First-principles data

optB88-vdW predicts that a Ni atom occupying an Al lattice site (NiAl) (next to 8 Al and 4 Ti) in Al2 Ti1 (I4₁/amd) (1 in every 16 substituted) has a density of states within about 0.4 eV of the Fermi energy of 0.507 states/eV per atom.
r2SCAN predicts that a Zn atom occupying an Ag lattice site (ZnAg) in Ag1 Ba3 S6 U1 (R3̄c) (1 in every 4 substituted) has a substitution energy of 0.43 eV.